First-principles data

a 4-layer stack of H-MoTe2 in AbA BcB CbC BcB stacking (site order: bottom to top, uppercase = anion) was studied in HSE06 on r²SCAN+rVV10 geometries (remark: not checked against measurements), where its CBM weight on layer 1 from the bottom equals 14 %, its CBM weight on layer 2 from the bottom equals 33 %, its CBM weight on layer 3 from the bottom equals 38 % and its CBM weight on layer 4 from the bottom equals 15 %.
Within HSE06 on r²SCAN+rVV10 geometries, a 4-layer stack of BN in Ab Bc Ca Bc stacking (site order: bottom to top, uppercase = anion) (remark: not checked against measurements) is found to have a CBM weight on layer 1 from the bottom of 10 %, a CBM weight on layer 2 from the bottom of 29 %, a CBM weight on layer 3 from the bottom of 52 % and a CBM weight on layer 4 from the bottom of 10 %.
a 4-layer stack of WS2 in AbA CaC AcA CaC stacking (sites lettered from the bottom, anions in capitals) was studied in HSE06 on r²SCAN+rVV10 geometries (remark: not checked against measurements), where its CBM weight on layer 1 from the bottom equals 8 %, its CBM weight on layer 2 from the bottom equals 33 %, its CBM weight on layer 3 from the bottom equals 41 % and its CBM weight on layer 4 from the bottom equals 18 %.
Within r²SCAN+rVV10, 4-layer MoSe2 with AbA BcB AbA BaB stacking (site order: bottom to top, uppercase = anion) (remark: not checked against measurements) is found to have a CBM weight on layer 1 from the bottom of 10 %, a CBM weight on layer 2 from the bottom of 25 %, a CBM weight on layer 3 from the bottom of 43 % and a CBM weight on layer 4 from the bottom of 22 %.